First-principles data

When a Ga atom (with a share of the trapped electrons; neighbours O at 1.86, 1.89 and 1.90 Å; nearest metal In at 2.62 Å; 4.11 Å from the defect) at interstitial H (charge -1; as a hydroxyl; nearest metals Ga at 2.3 Å, Ga at 2.7 Å, Ga at 2.7 Å, Ga at 2.7 Å and In at 2.8 Å) in a-InGaO (In:Ga = 1:5) is calculated with LAK ΔSCF on r²SCAN geometries (remark: not checked against measurements; a learned potential made the glass; metals trap two of the electrons, and in HSE06 such forms are almost never as stable as charge +1; includes a lasting rearrangement of the glass; without the cell's charged background, about 0.2 eV higher per unit of positive charge), the Ga 2p core-level binding energy shift relative to the Ga average in the defect-free film is -0.55 eV. When a Ga atom (neighbours O at 1.81, 1.86, 1.86 and 1.87 Å; nearest metal Zn at 2.73 Å) in a-GaZnO (Ga:Zn = 1:5) (quenched structure 6, no defects) is calculated with HSE06 ΔSCF on r²SCAN geometries (remark: not checked against measurements; a learned potential made the glass), the Ga 2p core-level binding energy shift relative to the Ga average in the defect-free film is 0.08 eV. When a Ga atom (neighbours O at 1.84, 1.84 and 1.85 Å; H at 1.63 Å; nearest metal In at 3.04 Å; 1.63 Å from the defect) at an O vacancy holding one H (charge +1; as H on metal; the missing O was bonded to 1 In, 2 Ga and 1 Zn; nearest metals Ga at 1.9 Å, In at 2.4 Å, Zn at 2.5 Å, Ga at 2.6 Å and Ga at 3.5 Å) in non-crystalline In–Ga–Zn oxide with [In]:[Ga]:[Zn] = 3:2:1 is calculated with HSE06 ΔSCF on r²SCAN geometries (remark: not checked against measurements; a learned potential made the glass; without the cell's charged background, about 0.2 eV higher per unit of positive charge), the Ga 2p core-level binding energy shift relative to the Ga average in the defect-free film is 0.36 eV. When a Ga atom (with a share of the trapped electrons; neighbours O at 1.93, 1.94, 1.97 and 2.06 Å; nearest metal In at 2.72 Å; 1.79 Å from the defect) at an O vacancy with one H 3.3 Å away (charge -1; as H on metal; the missing O was bonded to 2 Ga and 1 Zn; the metals nearest to the vacant site are In at 1.5 Å, Ga at 1.8 Å, Zn at 2.1 Å, In at 3.2 Å and Ga at 3.3 Å) in non-crystalline In–Ga–Zn oxide with [In]:[Ga]:[Zn] = 1:2:1 is calculated with LAK ΔSCF on r²SCAN geometries (remark: not checked against measurements; a learned potential made the glass; metals trap two of the electrons, and in HSE06 such forms are almost never as stable as charge +1; without the cell's charged background, about 0.2 eV higher per unit of positive charge), the Ga 2p core-level binding energy shift relative to the Ga average in the defect-free film is -0.64 eV. When a Ga atom (with a share of the trapped electrons; neighbours O at 1.87, 1.97 and 2.02 Å; nearest metal Ga at 2.54 Å; 1.78 Å from the defect) at an O vacancy holding one H (charge -1; as H on metal; the missing O was bonded to 2 Ga and 1 Zn; nearest metals Ga at 1.4 Å, Ga at 1.8 Å, Zn at 2.8 Å, Ga at 3.2 Å and Ga at 3.3 Å) in a-GaZnO (Ga:Zn = 5:1) is calculated with LAK ΔSCF on r²SCAN geometries (remark: not checked against measurements; a learned potential made the glass; metals trap two of the electrons; without the cell's charged background, about 0.2 eV higher per unit of positive charge), the Ga 2p core-level binding energy shift relative to the Ga average in the defect-free film is -0.44 eV. When a Ga atom (bonded to 3 N at 1.93 to 1.94 Å; 2.0 Å from the defect's centre; 6.2 Å into the GaN from the interface at the Ga face (0001) of GaN) at an N vacancy (charge +1; 6.2 Å into the GaN from the interface at the N face (000-1) of GaN) in a stack of coherently strained Al0.25Ga0.75N on GaN(0001) is calculated with PBEsol ΔSCF on HSE06 geometries (remark: atoms' shifts narrowly missed their lab check; one small model of the interface; the alloy is an ordered stand-in), the change in the same atom's Ga 2p binding energy on introducing the defect is 0.50 eV, the initial-state Ga 2p binding energy shift relative to the same atom in the defect-free structure is 0.91 eV and the final-state (screening) contribution to the Ga 2p binding energy shift relative to the same atom in the defect-free structure is -0.41 eV. We ran PBEsol ΔSCF on HSE06 geometries on a Ga atom (bonded to 3 N at 2.00 to 2.01 Å; 0.0 Å from the defect's centre; 0.7 Å into the GaN from the interface) at a Ga dangling bond (backed by three N) (charge 0; spin moment 1 μB; 0.7 Å into the GaN from the interface) in a stack of SiO2 on GaN(1-100) (remark: atoms' shifts narrowly missed their lab check; one small model of the interface; the mean of any spin-split line) and found that its shift in the gallium 2p core-electron binding energy from its mean inside the pristine GaN is -0.20 eV. We ran r²SCAN ΔSCF on a ruthenium dopant on a gallium site in GaP (charge +1, atom: Ga with 4 P at 2.35 to 2.41 Å, 3.8 Å from the defect) (remark: such values missed their lab check, which had only other elements; one k-point can split like atoms by about 0.3 eV) and found that its binding-energy shift of the Ga 2p photoemission peak from its position in the defect-free material is 0.21 eV, its initial-state contribution to the Ga 2p core-level shift relative to the perfect crystal is 0.27 eV and its core-hole screening component of the gallium 2p XPS chemical shift vs. the defect-free crystal is -0.06 eV. When a Ga atom (bonded to 4 O at 1.81 to 1.96 Å; 2.9 Å from the defect's centre; 0.1 Å into the amorphous InGaZn4O7 from the interface) at an O vacancy with added F (charge +1; 0.3 Å into the amorphous Al2O3 from the interface) in a stack of a-Al2O3/a-InGaZn4O7 stack is calculated with PBEsol ΔSCF on HSE06 geometries (remark: atoms' shifts narrowly missed their lab check; one small model of the interface), the change in the same atom's Ga 2p binding energy on introducing the defect is 0.43 eV, the initial-state Ga 2p binding energy shift relative to the same atom in the defect-free structure is 0.46 eV and the final-state (screening) contribution to the Ga 2p binding energy shift relative to the same atom in the defect-free structure is -0.03 eV. We ran r²SCAN ΔSCF on a Ga atom (neighbours O at 1.83, 1.84, 1.88 and 1.91 Å; nearest metal Ga at 3.06 Å; 2.39 Å from the defect) at interstitial H (charge +1; as a hydroxyl; nearest metals Ga at 2.3 Å, Ga at 2.4 Å, Ga at 2.7 Å, Ga at 2.7 Å and Ga at 3.0 Å) in amorphous Ga2O3 (remark: not checked against measurements; a learned potential made the glass; without the cell's charged background, about 0.2 eV higher per unit of positive charge) and found that its Ga 2p core-level binding energy shift relative to the Ga average in the defect-free film is 0.56 eV. We ran LAK ΔSCF on r²SCAN geometries on a Ga atom (with a share of the trapped electrons; neighbours O at 1.84, 1.89 and 1.93 Å; nearest metal Ga at 2.44 Å; 1.74 Å from the defect) at an O vacancy holding one H (charge -1; as H on metal; the missing O was bonded to 2 Ga and 1 Zn; nearest metals Ga at 1.5 Å, Ga at 1.7 Å, Zn at 2.1 Å, Zn at 3.2 Å and Zn at 3.4 Å) in non-crystalline In–Ga–Zn oxide with [In]:[Ga]:[Zn] = 1:1:2 (remark: not checked against measurements; a learned potential made the glass; metals trap two of the electrons, and in HSE06 such forms are almost never as stable as charge +1; without the cell's charged background, about 0.2 eV higher per unit of positive charge) and found that its Ga 2p core-level binding energy shift relative to the Ga average in the defect-free film is -0.81 eV. We ran HSE06 ΔSCF on r²SCAN geometries on a Ga atom (with a share of the trapped electrons; neighbours O at 1.88 and 1.92 Å; H at 1.69 Å; nearest metal Ga at 2.47 Å; 1.09 Å from the defect) at an O vacancy holding one H (charge -1; as H on metal; the missing O was bonded to 2 Ga and 2 Zn; nearest metals Ga at 1.1 Å, Ga at 1.7 Å, Zn at 2.3 Å, Zn at 2.4 Å and Zn at 3.5 Å) in a-GaZnO (Ga:Zn = 1:1) (remark: not checked against measurements; a learned potential made the glass; metals trap two of the electrons; without the cell's charged background, about 0.2 eV higher per unit of positive charge) and found that its Ga 2p core-level binding energy shift relative to the Ga average in the defect-free film is -0.26 eV.